{"compound": "Pb2AlTaO6", "space_group": "Fm-3m, cubic", "method": "revPBE", "electron effective mass [m₀]": 0.28}
{"compound": "rutile-type IrO2", "system": "(100) facet, t_film = 6.8 Å", "method": "DFT (PBE)", "surface formation energy [J/m²]": 1.91}